Computed values

[r2SCAN] orthorhombic NiNa2P2 (space group Cmcm): energy of formation = -0.53 eV/atom